We ran r2SCAN on an O atom (bonded to 2 In and 1 Zn; to 2 In and 2 Zn without the defect; 3.09 Å from the defect) at an O vacancy holding one H (charge -1; as H on metal; the missing O was bonded to 2 In and 2 Zn; nearest metals Zn at 1.9 Å, In at 2.1 Å, Zn at 2.4 Å, In at 2.5 Å and Zn at 2.9 Å) in amorphous ternary oxide containing indium and zinc in a mole ratio of 1 to 2 (remark: not checked against measurements; a learned potential made the glass; it may ionize in a larger cell; metals trap two of the electrons, and in HSE06 such forms are almost never as stable as charge +1; includes a lasting rearrangement of the glass; without the cell's charged background, about 0.2 eV higher per unit of positive charge; with the core hole its sign may differ) and found that its O 1s binding energy shift in the initial-state approximation, relative to the O mean in the pristine film is -0.41 eV and its defect-induced initial-state shift in the O 1s binding energy of the same atom is -0.27 eV.
We ran ωB97M-V//ωB97X-D3(BJ) on the gas-phase dissociation HfCl3(hmds)⁻ → HfCl2(hmds)⁻ + Cl (hmds: bis(trimethylsilyl)amido) (remark: not checked against measurements) and found that its D(0 K) is 5.13 eV.
We ran B3LYP-D4/C-PCM on H3PO4-mediated Si–O bond scission in the SiO2 model cluster SiF3-OSi(OH)3 in water (4 further explicit waters, etchant at 1 mol/L, associative path) (remark: this method missed its lab check; the vibrations don't confirm a saddle) and found that its Gibbs free energy at 25 °C of the upper point relative to the lower point (points taken from the ωB97M-V barrier) is 27.5 kJ/mol.
We ran transition-state theory on RPBE with r2SCAN+rVV10's prefactor on a single Mn atom adsorbed at the B step edge (triangular microfacet) of Au(111) (remark: the same calculation in r2SCAN+rVV10 missed its lab check on barriers; the adatom is metastable, as it's lower once it enters or rearranges the surface) and found that its per-path rate constant for adatom hopping on the terrace at 25 °C is 4.3e+10 s⁻¹ and its per-path rate constant for adatom hopping on the terrace at 100 °C is 9.6e+10 s⁻¹.
We ran r2SCAN with HSE06 band edges on a Ta atom occupying a Ba lattice site in rhombohedral barium titanium oxide (R3m) (remark: a further charge may be stable) and found that its highest thermodynamically stable charge state is 3 e and its lowest thermodynamically stable charge state is 1 e.
When Ga on Mg's site next to Li on Mg's site in MgO (Fm-3m) (charge -1, spin 1/2, about C2v symmetry, nucleus: O with 5 Mg at 2.02 to 2.10 Å, 2.34 Å from the atom with the most spin, mean of 2 alike) is calculated with r2SCAN on HSE06 geometries (remark: this charge is never the stable one), the ¹⁷O nuclear quadrupole coupling e²Qq/h is -0.34 MHz and the spin density integrated over the atom's Voronoi cell is 0.082 electrons.
We ran RPBE//rev-vdW-DF2 on the decomposition of CH3CH2OH* into CH3CHOH* and H* over Rh(111) with MeCp preadsorbed at 1.9 × 10¹⁴ cm⁻² (1.57 nm² cell) (remark: it binds differently on the clean surface; the clean surface's cell may differ in width) and found that its ΔETS relative to the clean surface (gas-phase reference for both) is 0.32 eV.
When the reaction HfH(cyclo[CCHCHCHCH])(NH)Cl* → HfH(cyclo[CCHCHCHCH])Cl* + NH* on Hf/N-terminated HfN(100) is calculated with harmonic transition-state theory on optB88-vdW//rev-vdW-DF2 (remark: the same calculation in rev-vdW-DF2 missed its lab check on barriers), the lg(k_fwd/s⁻¹) at 200 °C is -4.8, the lg(k_fwd/s⁻¹) at 300 °C is -1.7, the lg(k_fwd/s⁻¹) at 400 °C is 0.6 and the lg(k_rev/s⁻¹) at 300 °C, site-normalised, unit coverages is 10.1.
When a Zn atom (bonded to 4 O; 2.85 Å from the defect) at an O vacancy holding one H (charge +1; as H on metal; the missing O was bonded to 1 Ga and 2 Zn; nearest metals Zn at 2.0 Å, Ga at 2.1 Å, Zn at 2.3 Å, Ga at 2.9 Å and Ga at 3.2 Å) in amorphous ternary oxide containing gallium and zinc in a mole ratio of 1 to 1 is calculated with LAK on r2SCAN geometries (remark: such values missed their lab check; a learned potential made the glass), the nuclear quadrupole coupling constant C_Q of ⁶⁷Zn is 20.3 MHz.
We ran PBE0-D3(BJ)/SMD//B3LYP-D4 on the aqueous cleavage of the Si-O bond of Si(CH2NH2)(OH)2-OSiH3 (a cluster model of a low-k film or a silane's monolayer) by HF with H3O⁺ (3 further explicit waters, etchant at 1 mol/L, its parts already together, associative path) (remark: this method missed its lab check; in ωB97M-V/SMD it lies below a neighboring minimum, so is no barrier from that side) and found that its ΔG‡(TS2, H transfer) measured from the separated reactants at 25 °C is -39.1 kJ/mol.
We ran r2SCAN on an O atom (bonded to 3 In and 1 Zn; 2.70 Å from the defect) at an O vacancy holding two H (charge +2; as one H on metal and a hydroxyl; the missing O was bonded to 3 In; nearest metals In at 2.0 Å, In at 2.3 Å, In at 2.7 Å, Zn at 2.8 Å and In at 3.5 Å) in amorphous ternary oxide containing indium and zinc in a mole ratio of 5 to 1 (remark: such values missed their lab check; a learned potential made the glass) and found that its ¹⁷O quadrupole coupling C_Q (eQV_zz/h) is -1.09 MHz and its electric-field-gradient (EFG) asymmetry η is 0.50.
When a Mo atom occupying a Zn lattice site in B4 zinc(II) oxide (charge +3, 1 unpaired electron, no free-carrier scattering, 1e20 defects/cm³, 300 K, relaxation-time approximation) is calculated with r2SCAN + T-matrix and Boltzmann transport (remark: this method missed its lab check on dopants that give free carriers; the defect's scattering is probably a little low; leaves out scattering by the defect's spin or reorientation), the vibrational frequency below which modes carry 50% of the phonon heat flux is 2.1 THz and the cutoff phonon mean free path for 50% accumulation of κ_lat is 40 nm.
We ran RPBE//rev-vdW-DF2 on cyclo[CH2CH2CH2CH2CH2]/tetragonal MoSi2(110), Mo/Si termination (remark: the same calculation in rev-vdW-DF2 missed its lab check) and found that its energy of adsorption (negative = exothermic) is 0.19 eV and its E_form using CH4 gas and H2 gas as references is 4.30 eV.
We ran HSE06 at r2SCAN's lattice on a pair made of an O atom occupying a P lattice site and a P antisite on the In site in zinc-blende indium(III) phosphide (F-43m) (charge +3, C3v symmetry, local vibrational mode: the 2nd highest of 5 found about its light atoms, 2-fold degenerate) and found that its harmonic frequency calculated in the 64-atom host supercell with one k-point is 431 cm-1.
When one impact of a neutral 50 eV Ar atom on amorphous SiO2 with 2.1 OSiMe3/nm² and 2.1 OH/nm² (incident along the normal, aimed at a point 0.1 Å from the highest Si atom, on a line that passes 1.55 Å from H 1.8 Å above the top and 1.67 Å from H 1.9 Å above the top, slab at 0 K, depths below the host's highest atom, negative above it) is calculated with r2SCAN molecular dynamics (remark: one trajectory, not a mean; a learned potential made the glass), the depth of the projectile at t = 24.6 fs is -1.12 Å, the depth of the projectile at t = 51.1 fs is -1.36 Å and the depth of the projectile at t = 74.4 fs is -1.85 Å.
When the reaction Al* + 3 F* + 2 iPrOH(g) → AlF(OiPr)2(g) + 2 HF(g) at the added Al atom (originally bonded to 5 F) on α-AlF3(01-12) with one added AlF3 unit (1.92 nm² cell) is calculated with HSE06-D3(BJ)//r2SCAN+rVV10 (remark: r2SCAN+rVV10 missed its lab check on which materials etch), the overall ΔE per removed atom is 4.08 eV.
We ran r2SCAN+rVV10 on the etch step (*Si)CH3 + *Si-H → *Si-*Si + CH4(g) (CH4 leaving, with a neighbour's H; once the site has reacted with 2 H2) on 4H-SiC(000-1), with one H on each top C atom (0.98 nm² cell) (remark: may include the relief of strain in an etched pit; on the hexagonally stacked one of this polytype's two terraces; other bonds change too) and found that its zero-point correction to the reaction energy to the separated products is -0.08 eV.
We ran B3LYP-D4/C-PCM on TS1 for aqueous HO2⁻ oxidation of the Si-Si bond in the silicon cluster SiH2(SiH3)-SiH3 (6 further explicit waters, etchant at 1 mol/L, multistep oxidation; at this point: Si-O forms) and found that its r(Si–Si_leaving) is 2.344 Å and its magnitude of the imaginary wavenumber is 74 cm-1.
We ran rev-vdW-DF2 on the reaction TaCp2* + H* → Ta(Cp)* + CpH* on Si-terminated TaSi2(10-12) (remark: the saddle is only one stage's, and another may be higher; the barrier may be far too high, as the path may not begin at the reactant's lowest pose; DFT didn't follow the whole path) and found that its d(Ta–C) at the transition state for the bond being cleaved is 2.31 Å, its C–H distance in the transition state, forming bond is 1.76 Å, its abs(ν_imag) at the TS, rigid slab is 531 cm-1, its net adsorbate charge at the transition state from Bader analysis is -0.42 e and its ZPE correction to Ea,fwd is -0.09 eV.
When C on N's site next to C on N's site in BN (F-43m) (charge -1, spin 1/2, about C2v symmetry, nucleus: B with 4 N at 1.56 to 1.57 Å, 3.97 Å from the atom with the most spin, mean of 2 alike) is calculated with HSE06 (remark: in a test radical the isotropic part was over 25% off the all-electron value), the boron-11 hyperfine tensor eigenvalue closest to zero is 1.71 MHz, the boron-11 HFC principal value (second largest in magnitude) is 1.72 MHz, the principal ¹¹B hyperfine coupling constant with the largest absolute value is 4.63 MHz and the core spin-polarisation contribution to the ¹¹B Fermi contact term is -0.67 MHz.
We ran harmonic transition-state theory on r2SCAN+rVV10//rev-vdW-DF2 on the surface step Al(CH3)2(C5H5)* → Al(CH3)(C5H5)* + CH3* on CoAl(110), Al/Co-terminated (remark: the same calculation in rev-vdW-DF2 missed its lab check on barriers; an adsorbate's ring lies on the surface, and has nearly left its metal; no saddle, as the path falls straight to the products; the slab's lower magnetic state isn't used) and found that its lg(k_fwd/s⁻¹) at 200 °C is 12.6, its lg(k_fwd/s⁻¹) at 300 °C is 12.8, its lg(k_fwd/s⁻¹) at 400 °C is 12.9 and its lg(k_rev/s⁻¹) at 300 °C, site-normalised, unit coverages is -0.6.
We ran transition-state theory on RPBE with r2SCAN+rVV10's prefactor on a single H adatom on Al(110) (remark: the same calculation in r2SCAN+rVV10 missed its lab check on barriers) and found that its hopping rate per path in the second easiest direction at 25 °C is 7.7e+06 s⁻¹, its hopping rate per path in the second easiest direction at 100 °C is 1.3e+08 s⁻¹, its hopping rate per path in the second easiest direction at 250 °C is 3.1e+09 s⁻¹ and its hopping rate per path in the second easiest direction at 400 °C is 1.8e+10 s⁻¹.
We ran r2SCAN on a Ga atom (neighbours O at 1.80, 1.81 and 1.87 Å; H at 1.67 Å; nearest metal Ga at 2.76 Å; 1.67 Å from the defect) at an O vacancy holding one H (charge +1; as H on metal; the missing O was bonded to 3 Ga; nearest metals Ga at 1.7 Å, Ga at 1.8 Å, Ga at 2.6 Å, Ga at 3.3 Å and Ga at 3.4 Å) in amorphous ternary oxide containing gallium and zinc in a mole ratio of 5 to 1 (remark: such values missed their lab check; a learned potential made the glass; includes a lasting rearrangement of the glass) and found that its quadrupole interaction constant C_Q of the ⁷¹Ga nucleus is -19.2 MHz and its electric-field-gradient (EFG) asymmetry η is 0.48.
We ran r2SCAN-D4/SMD//B3LYP-D4 with 12 explicit outer waters on the aqueous binding of C2H6O7P2²⁻ to [VO(H2O)5]²⁺ yielding [VO(C2H6O7P2)(H2O)3] + 2 H2O (ligand, in any protonation state: 1-hydroxyethane-1,1-diphosphonate) (remark: the same calculation in ωB97M-V/SMD missed its lab check; the method's mean absolute error on like measurements is 2.9 log units; a structure keeps a stray imaginary mode) and found that its lg K for complex formation at 25 °C is 8.1.
When a C atom (in C2H6FSi; bonded to 3 H and Si, and to Mo of the surface) of reacted SiMe3F (split into C2H6FSi (on Mo) and CH3 (on Mo)) on clean Mo(110) surface (coverage 0.89 per nm²) is calculated with PBEsol ΔSCF on r2SCAN+rVV10 geometries (remark: its lab check passed, but had no case like this; other products may be lower), the C 1s binding energy (referenced to the Fermi level, calibrated to one measured line) is 284.03 eV.
When ZrO2 with the monoclinic P21/c structure, Eu acceptors on 12.5% of the cation sublattice, O-site vacancies (3.12%) providing charge compensation (stress-free, one quasi-random Zr28Eu4O62 cell) is calculated with r2SCAN+rVV10 (remark: not checked against measurements), the mean high-frequency relative permittivity is 4.75.
We ran RPBE//rev-vdW-DF2 on the reaction Cu(iPr-amd)* → Cu* + iPr-amd* on Al/Cu-terminated θ-CuAl2(101) (iPr-amd: N,N'-diisopropylacetamidinate) (remark: this method puts whole depositions too far uphill) and found that its ΔE of reaction with adsorbates at infinite separation is -0.07 eV.
When a shorted TiC/PbZr0.5Ti0.5O3/TiC ferroelectric capacitor (tetragonal P4mm film, all layers (001)-oriented) (17 cation planes thick, ending in PbO, ordered alloy, rock-salt TiC strained to fit the film, abrupt single-domain model) is calculated with LDA on r2SCAN+rVV10 geometries (remark: the same calculation in r2SCAN+rVV10 missed its lab check; the electrode is strained by up to 7.7%; a band edge is near the Fermi level in r2SCAN+rVV10, so carriers may spill into the film; includes any change in the interface's bonding), the ΔΦB for electrons (P away from electrode − P toward electrode) is 1.29 eV.
We ran binary-encounter-Bethe (BEB) theory on G0W0 levels//ωB97X-D3(BJ) on gaseous TaO(NH2)3 (name: triamidooxotantalum) (remark: not checked against measurements) and found that its peak total electron-impact ionisation cross-section is 15.1 Å² and its position of the maximum in the electron ionisation cross-section is 78 eV.
When an O atom (bonded to 3 Ga; 2.88 Å from the defect) at an O vacancy (charge +2; the missing O was bonded to 1 In and 2 Ga; nearest metals Ga at 2.1 Å, In at 2.1 Å, Ga at 2.2 Å, Ga at 2.6 Å and Ga at 3.4 Å) in amorphous ternary oxide containing indium and gallium in a mole ratio of 1 to 2 is calculated with LAK on r2SCAN geometries (remark: such values missed their lab check; a learned potential made the glass), the ¹⁷O quadrupole coupling C_Q (eQV_zz/h) is 4.09 MHz.
When an isolated Pt adatom on Pt(111) with 0.25 ML N is calculated with transition-state theory on r2SCAN+rVV10 (remark: not checked against measurements; the program warned about an electronic state; the added element's arrangement is assumed), the hopping rate per path in the easiest direction at 25 °C is 900000 s⁻¹, the hopping rate per path in the easiest direction at 100 °C is 1.9e+07 s⁻¹, the hopping rate per path in the easiest direction at 250 °C is 5.9e+08 s⁻¹ and the hopping rate per path in the easiest direction at 400 °C is 4e+09 s⁻¹.
When La on Hf's site next to Si on Hf's site in monoclinic HfO2 (P21/c) (charge -1, atom: O with 3 Hf at 2.02 to 2.14 Å, 3.2 Å from the defect) is calculated with HSE06 ΔSCF on r2SCAN geometries (remark: such values missed their lab check), the O 1s binding energy shift with respect to the corresponding site in the pristine bulk is -1.23 eV and the O 1s XPS chemical shift vs. the mean of all oxygen sites in the defect-free crystal is -0.97 eV.